Simulation summary

formula; space group; functional; ΔE_mix vs. C2/m Zn2HfO4 and C2/m Mg2HfO4 [meV/atom]
MgZnHfO4; Cm; WC; 3.375